Simulation summary

[r2SCAN+rVV10] vacuum-separated ZrO2 (100) slab containing 8 cation planes and constructed from the tetragonal structure (space group P42/nmc), indexing cell 3.6 Å × 3.6 Å × 5.2 Å, O-to-NH substitution density of 1 per 37 Å² per side (remark: not checked against measurements; it may have no barrier to the lower form; sensitive to the arrangement of H; only metastable): unsigned vacuum potential jump ΔV_vac between opposite faces = 0.00 eV
[r2SCAN] Pt in Fm-3m, under (001)[110] shear, all other stress components relaxed (remark: a lower, probably false magnetic state was set aside; past the first instability in r2SCAN): lowest phonon frequency on a small supercell's q-grid at shear strain γ = 7% (zone-center acoustic modes omitted, negative for an unstable mode) = 1.62 THz, lowest phonon frequency on a small supercell's q-grid at shear strain γ = 10.5% (zone-center acoustic modes omitted, negative for an unstable mode) = 1.29 THz, lowest phonon frequency on a small supercell's q-grid at shear strain γ = 12.2% (zone-center acoustic modes omitted, negative for an unstable mode) = 1.14 THz
[HSE06-D3(BJ)//r2SCAN+rVV10] α-MoO3 (010), clean surface, ligand transfer O* + PCl3 → O-PCl2* + Cl*, which hands Cl to a top Mo atom (originally bonded to 6 O), 1.29 nm^2 surface supercell (remark: not checked against measurements; a structure isn't fully relaxed; its electronic state is in doubt; the slab may be too thin): product energy with respect to the separated reactants = -0.76 eV
[r2SCAN+rVV10] RuCp2 adsorbed on bare rutile SnO2(110), molecular adsorption, coverage 0.78 nm⁻²: deformation energy of the surface = 0.25 eV, adsorbate contribution to the deformation energy = 0.13 eV, interaction energy between the deformed adsorbate and the deformed surface = -1.68 eV, dispersion component of the adsorption energy from the nonlocal correlation functional = -0.55 eV
[a collision-limit estimate on ωB97M-V//PBE0-D3(BJ)] gas-phase reaction GeH3Me → GeH2Me + H (remark: not checked against measurements): log10 of the upper limit to the high-pressure-limit rate constant (s⁻¹) at 200 °C = -21.6, log10 of the upper limit to the high-pressure-limit rate constant (s⁻¹) at 300 °C = -14.8, log10 of the upper limit to the high-pressure-limit rate constant (s⁻¹) at 400 °C = -10.0
[PBEsol ΔSCF on HSE06 geometries] SiO2 on Si(110), O atom (bonded to 1 H at 0.99 Å and 2 Si at 1.74 to 1.75 Å; bonded to the added H; 3.5 Å into the amorphous SiO2 from the interface) at interstitial H (charge +1; 4.3 Å into the amorphous SiO2 from the interface) in a stack (remark: atoms' shifts narrowly missed their lab check; one small model of the interface): O 1s CLS vs. the same atom with the defect absent = 3.60 eV, contribution of initial-state effects to the oxygen 1s XPS shift compared with the same atom without the defect = 3.51 eV, screening part of the defect-induced O 1s core-level shift (same atom, with vs. without the defect) = 0.09 eV
[RPBE on r2SCAN+rVV10 geometries] bulk Hf0.5Zr0.5O2 in the Pca2_1 phase, ordered alloy, at -2% biaxial strain in its (111) plane (remark: not checked against measurements): computed energy band gap = 4.18 eV
[r2SCAN] amorphous form of InGaZnO4, O atom (bonded to 1 In, 1 Ga and 1 Zn; 2.79 Å from the defect) at interstitial H (charge -1; as a hydroxyl; nearest metals Ga at 2.5 Å, Ga at 2.5 Å, Zn at 2.6 Å, Zn at 3.0 Å and In at 3.3 Å) (remark: such values missed their lab check; a learned potential made the glass; it may ionize in a larger cell; metals trap two of the electrons, and in HSE06 such forms are almost never as stable as charge +1; includes a lasting rearrangement of the glass): C_Q(¹⁷O) = 4.76 MHz, EFG tensor asymmetry = 0.46